Computed values

## atomic N adsorbed on Ru(0001), with a full layer of H in fcc hollows, coverage 0.99 per nm²
r2SCAN+rVV10 results
remark: at best metastable, as a reacted form is lower in r2SCAN+rVV10; a bond of the surface opens
deformation energy of the surface: 1.10 eV
interaction energy of the deformed adsorbate and surface: -5.16 eV
nonlocal dispersion term of the adsorption energy: -0.11 eV
zero-point energy change on adsorption: 0.09 eV
highest harmonic wavenumber of the adsorbate: 579 cm-1

## tricarbonyl(2,3-dimethylbutadiene)ruthenium adsorbed on bare TiN(100), molecular adsorbate, areal density 0.86 nm⁻²
r2SCAN+rVV10 results
deformation energy of the surface: 1.55 eV
deformation energy of the adsorbate: 1.60 eV
interaction energy of the deformed adsorbate and surface: -4.93 eV
nonlocal dispersion term of the adsorption energy: -0.81 eV

## Hf(NEtMe)4 adsorbed on bare RuO2(110), coverage 0.85 per nm², intact
r2SCAN+rVV10 results
remark: partly dissociated, with a bond stretched by over 18%; the slab's magnetism is unchecked; the slab's magnetism is probably much exaggerated; at best metastable, as a reacted form is lower in r2SCAN+rVV10
deformation energy of the surface: 0.94 eV
deformation energy of the adsorbate: 3.59 eV
interaction energy of the deformed adsorbate and surface: -8.11 eV
nonlocal dispersion term of the adsorption energy: -1.45 eV

## thiophene adsorbed on Si(100)-(2×1), with one OH and one H on each dimer, and every OH on the same side of the row, molecular adsorbate, areal density 0.85 nm⁻²
r2SCAN+rVV10 results
deformation energy of the surface: 0.06 eV
deformation energy of the adsorbate: 0.00 eV
interaction energy of the deformed adsorbate and surface: -0.51 eV
nonlocal dispersion term of the adsorption energy: -0.22 eV